Computed values

Compound, Symmetry, Case, Theory, Remark, Result
ScTeS2, P2_1/m, -, LDA, doubtful, DOS within ~0.4 eV of E_F 0.200 states/eV per atom
Pd6SiSb2, P-62m, "(10-10) surface, 6.0 Å film", r2SCAN+SOC, -, DOS within ~0.2 eV of E_F 0.482 states/eV per atom
ZrCoZn4, Pmma, "neutral Co monovacancy (VCo), simulation box of 24 atoms", r2SCAN+rVV10, -, DOS within ~0.4 eV of E_F 0.499 states/eV per atom
CaZnAs, C2/m, -, GGA-PBEsol, -, harmonic mean of the directional hole effective masses 0.650 mₑ; Hill shear modulus 27.00 GPa; Young's modulus (Voigt–Reuss–Hill average) 69.79 GPa; VRH Poisson's ratio 0.293; longitudinal sound speed in the polycrystalline material 4.509 km s⁻¹
HfTaSi, P4/nmm, -, r²SCAN, -, V/N 17.7 A^3/atom
Rb2CaCdF6, Fm-3m, "Al substitutional on Cd (AlCd), 1 out of 4", r2SCAN+D3(BJ)-ATM, -, substitution energy -1.56 eV
CsAgBiCl6, C2, "(100) surface plane, t_film = 3.6 Å", r2SCAN+rVV10, -, surface energy per unit area 0.23 J/m^2
Ir4Ni, R-3m, -, GGA-PBEsol, -, V/N 13.4 A^3/atom
BeHg2Te3, Cmc2_1, "(100) surface plane, t_film = 6.5 Å", r²SCAN, -, electron affinity 3.74 eV
CdZn3S2Te2, P3m1, -, HSE, -, V/N 25.8 A^3/atom
Ca3Co4Ga2, C2/m, "(001) surface, 7.7 Å film", r²SCAN, -, surface energy per unit area 1.05 J/m^2
Rb2SrSn2Se4, C2/m, -, PET-OMat-S (machine-learned potential), -, Hill shear modulus 7.66 GPa; Young's modulus (Voigt–Reuss–Hill average) 20.06 GPa; VRH Poisson's ratio 0.310; longitudinal sound speed in the polycrystalline material 2.538 km s⁻¹; shear sound speed (polycrystalline) 1.331 km s⁻¹; Debye temperature from elastic wave velocities 135.9 K
La2Rh2In3, C2/m, "(100) surface plane, t_film = 4.7 Å", r²SCAN, -, average nearest-neighbor distance ⟨d_NN⟩ 2.527 Å; extent of the slab's atomic coordinates along the surface normal 3.071 Å; shortest interatomic distance d_min 2.382 Å
InGa2TeSe2, Cm, "2D slab, 2L", HSE12s, -, electron effective mass 0.17 mₑ
CaRhBi, Pnma, "(100) surface, 14.6 Å film", HSE, -, theoretical E_gap 0.00 eV
Li2MgTiO4, I-4m2, "(100) surface plane, t_film = 10.1 Å", HSE, -, theoretical E_gap 3.63 eV